Simulation summary

Formula	Space group	Theory	Volume [Å^3/atom]
Cu1 Zr1	No. 221	EAM (force field)	16.7
S8 Ta1 W3	No. 25	GFN1-xTB (tight binding)	16.8
Ta2NbAsO10	Amm2	PET-MAD-S 1.6 (machine-learned potential)	15.9
Mg1 O3 Sn1	No. 155	GGA-PBEsol	11.3